First-principles data

Task: estimate the LDA result for VPt₂Si₃ (space group Pmc2₁, orthorhombic) (+2% biaxial strain in the (001) plane).
Answer: average DOS within approximately ±0.4 eV of the Fermi level 0.345 states/eV per atom, ΔE vs. the undeformed cell 12.02 meV atom⁻¹ and mean in-plane stress (negative in compression) 6.838 GPa